DFT results

| compound | space group | case | theory | remark | result |
|---|---|---|---|---|---|
| monoclinic GaTlMg₂Li₂O₆ | C2, no. 5 | - | r2SCAN+D3(BJ) | - | lowest zone-center optical phonon frequency (negative if imaginary) 131.0 cm-1; average high-frequency dielectric constant 3.985; mean long-wavelength refractive index 1.996 |
| rhombohedral AuScS₂ | R3m, no. 160 | - | MACE-MPA-0 (machine-learned potential) | - | lowest zone-center optical phonon frequency (negative if imaginary) 20.51 cm-1 |
| orthorhombic CoBa₂O₃ | Immm, no. 71 | - | PBEsol | - | lowest zone-center optical phonon frequency (negative if imaginary) 84.86 cm-1 |
| monoclinic NbTaMg₄N₆ | Cm, no. 8 | +0.8% equibiaxial strain in (100) | r2SCAN | - | lowest zone-center optical phonon frequency (negative if imaginary) 153.8 cm-1; average high-frequency dielectric constant 5.059; mean long-wavelength refractive index 2.249 |
| tetragonal Hg₂NiCo | P4/mmm, no. 123 | - | HISS | not the ground state | lowest zone-center optical phonon frequency (negative if imaginary) 77.12 cm-1 |
| rhombohedral CdSiF₆ | R3̄, no. 148 | -1% equibiaxial strain in (101̄0) | PBEsol | - | lowest zone-center optical phonon frequency (negative if imaginary) 110.4 cm-1 |
| orthorhombic AlScMgS₄ | Imma, no. 74 | - | PBEsol | - | lowest zone-center optical phonon frequency (negative if imaginary) 97.79 cm-1 |
| tetragonal Pb₃PtLa | I4mm, no. 107 | - | HSE06 | - | lowest zone-center optical phonon frequency (negative if imaginary) 34.22 cm-1 |
| Cs2Na3LiBiAs | Pm | - | HSE06 | - | lowest zone-center optical phonon frequency (negative if imaginary) 26.82 cm-1 |
| cubic PbNiRhCd | F4̄3m, no. 216 | - | HISS | - | lowest zone-center optical phonon frequency (negative if imaginary) 94.80 cm-1 |
| cubic ZnRb₂F₆ | Fm3̄m, no. 225 | - | HISS | doubtful: the run may have ended in a false, metastable or unconverged electronic or spin state | lowest zone-center optical phonon frequency (negative if imaginary) -1387 cm-1 |
| hexagonal V₃Ta₂C₂N₃ | P6̄m2, no. 187 | - | PBEsol | - | lowest zone-center optical phonon frequency (negative if imaginary) 79.75 cm-1; 300 K lattice-scattering resistivity in the basal plane 29.10 micro-ohm cm; phonon-induced electrical resistivity in the c direction at 300 K 392.3 micro-ohm cm; λ 0.471; electron mean free path λ (300 K) 3.517 nm |